DFT results

gas-phase dissociation CH2=CMeCOOMe → CH3C(CH2)C(O)OCH2 + H, parent molecule: methyl methacrylate; B2GP-PLYP-D3(BJ)//ωB97X-D3(BJ) (remark: not checked against measurements; a structure keeps a stray imaginary mode); ΔE_diss(0 K): 4.11 eV
F atom loss from gaseous RuFCl3 to form RuCl3; B2GP-PLYP-D3(BJ)//ωB97X-D3(BJ) (remark: not checked against measurements; a ground state's spin is unsure); ΔE_diss(0 K): 3.29 eV
gas-phase dissociation MoO(OMe)2 → MoO(OMe) + OCH3; ωB97M-V//ωB97X-D3(BJ) (remark: not checked against measurements; a ground state's spin is unsure); ΔE_diss(0 K): 3.88 eV
As(CF3)2 + CF3 dissociation channel of the isolated As(CF3)3 molecule; PBE0-D3(BJ)//ωB97X-D3(BJ) (remark: not checked against measurements); ΔE_diss(0 K): 2.47 eV
the gas-phase dissociation AlH2I → AlH2 + I; ωB97M-V//ωB97X-D3(BJ) (remark: not checked against measurements); ΔE_diss(0 K): 3.61 eV
the gas-phase dissociation Rh(MeCp)(C2H4)2 → Rh(C2H4)2 + MeCp; r2SCAN-D4//ωB97X-D3(BJ) (remark: not checked against measurements); ΔE_diss(0 K): 3.40 eV
Nb(NH2)3 + NH2 dissociation channel of the isolated Nb(NH2)4 molecule; ωB97M-V//ωB97X-D3(BJ) (remark: not checked against measurements); ΔE_diss(0 K): 3.97 eV
PO + OH dissociation channel of the isolated PO(OH) molecule; PBE0-D3(BJ)//ωB97X-D3(BJ) (remark: not checked against measurements); ΔE_diss(0 K): 4.65 eV